Computed values

Within r²SCAN+rVV10, Sr2BiI [#166] is found to have a ρ of 5.27 g/cm3, a formation energy with respect to competing phases of 14 meV/atom and a crystal binding energy relative to isolated atoms of 3.44 eV/atom.

CdZnSiTe4 [#82] was studied in r2SCAN, where its ρ equals 5.39 g/cm3, its formation energy with respect to competing phases equals 13 meV/atom and its crystal binding energy relative to isolated atoms equals 2.68 eV/atom.

InSiTe3 [#148] was studied in r²SCAN+rVV10, where its ρ equals 5.58 g/cm3, its formation energy with respect to competing phases equals -39 meV/atom and its crystal binding energy relative to isolated atoms equals 3.29 eV/atom.

Within r2SCAN, Os15PdSi16 [R3] is found to have a ρ of 13.13 g/cm3, a formation energy with respect to competing phases of 38 meV/atom, a crystal binding energy relative to isolated atoms of 6.63 eV/atom and a DOS(E_F) of 0.18 per eV per atom.

Within r2SCAN, CaZnO2 [#166] is found to have a ρ of 4.94 g/cm3, a formation energy with respect to competing phases of 102 meV/atom and a crystal binding energy relative to isolated atoms of 4.63 eV/atom.

Within r2SCAN, La6Ni6P17 [I-43m] is found to have a ρ of 5.37 g/cm3, a formation energy with respect to competing phases of -23 meV/atom, a crystal binding energy relative to isolated atoms of 4.80 eV/atom and a DOS(E_F) of 0.21 per eV per atom.

Within r²SCAN+rVV10, ZnIn22SnO32 [#111] is found to have a ρ of 6.84 g/cm3, a formation energy with respect to competing phases of 114 meV/atom, a crystal binding energy relative to isolated atoms of 4.47 eV/atom and a DOS(E_F) of 0.12 per eV per atom.

MgAs2Te2Se2 [#62] was studied in vdW-DF-cx, where its ρ equals 5.19 g/cm3 and its formation energy with respect to competing phases equals 100 meV/atom.

Within r²SCAN+U, Rb2Cu2O3 [#46] is found to have a ρ of 3.72 g/cm3 and a DOS(E_F) of 0.282 per eV per atom.

Within r2SCAN, Li2Ba3ZrSi2O8(SO4)2 [#147] is found to have a ρ of 3.92 g/cm3 and a crystal binding energy relative to isolated atoms of 5.66 eV/atom.

Ba5Pd6 [Cmmm] was studied in r2SCAN, where its ρ equals 6.83 g/cm3, its formation energy with respect to competing phases equals 38 meV/atom, its crystal binding energy relative to isolated atoms equals 3.73 eV/atom and its DOS(E_F) equals 0.17 per eV per atom.

ScTi4C5 [#87] was studied in r2SCAN, where its ρ equals 4.65 g/cm3, its formation energy with respect to competing phases equals 72 meV/atom, its crystal binding energy relative to isolated atoms equals 6.92 eV/atom and its DOS(E_F) equals 0.24 per eV per atom.